Formula; Case; Functional; Remark; Ru-C distance in the transition state (breaking bond) [Å]; Magnitude of the transition state's imaginary frequency (rigid slab) [cm-1]; Net Bader charge on the adsorbate in the transition state [e]; Zero-point correction to the forward barrier [eV]
reaction Ru(C6H6)(chd)* → Ru(chd)* + C6H6* on Al-terminated RuAl(100) precovered with 14.9 Al per nm²; 1.61 nm² cell, chd: 1,3-cyclohexadiene; rev-vdW-DF2; "the barrier may be too high, as the path starts above the reactants' lowest state; the layer is metastable; DFT didn't follow the whole path"; 2.09; 26; -1.27; -0.10